Computed values

Q: What does r2SCAN meta-GGA give for a Zn atom (bonded to 4 O; 3.30 Å from the defect) at an O vacancy holding two H (charge 0; as two H on metals; the missing O was bonded to 1 In and 3 Zn; nearest metals Zn at 1.9 Å, In at 2.0 Å, Zn at 2.1 Å, Zn at 2.9 Å and Zn at 3.1 Å) in amorphous InGaZnO4 of low density (4.75 g/cm³) (remark: such values missed their lab check; a learned potential made the glass)?
A: The quadrupole coupling C_Q of ⁶⁷Zn is -21.4 MHz and the field-gradient asymmetry η is 0.78.